Pb2SSe3 (space group Pm, no. 6) | r2SCAN (remark: doubtful: the cell and its end members may not have kept one structure) | energy of mixing ΔE_mix (reference states: PbSe2 and PbS2, both in space group Pnnm): 2.470 meV atom⁻¹
InLuMgSc (space group F-43m, no. 216) | r2SCAN | DOS near EF (about ±0.2 eV): 0.689 states/eV per atom | average Fermi velocity: 3.465 10⁵ m/s | isotropically averaged Drude plasma energy: 3.271 eV | (ρλ)_avg over directions: 18.09 10⁻¹⁶ Ω m²
C4HfNbTi2 (space group Cmmm, no. 65) | TM | volume: 10.9 Å³ per atom
BaCaTe2 (space group P4/mmm) | PBEsol | maximum zone-centre vibrational frequency of the computational cell: 136.0 cm⁻¹
Cu2SnO2 (space group C2/c), on the lattice of Cu2PbO2 | PBEsol (remark: without LO-TO splitting) | ω_max(Γ): 556 cm⁻¹
AlBiCd2O6 (space group R3, no. 146) | r2SCAN | volume: 11.7 Å³ per atom
CoMo3 (space group Immm), +1% uniaxial strain along [001] | HSE06 | magnetic moment per atom: 0.60 μB/atom
GeHf3O8 (space group Pmmm, no. 47) | r2SCAN | lowest optical-branch frequency at the BZ center (negative for an imaginary mode): 57.75 cm⁻¹ | mean κ_lat (T = 300 K): 10.90 W/(m K) | average lattice thermal conductivity of the isotopically pure crystal at room temperature: 10.95 W/(m K)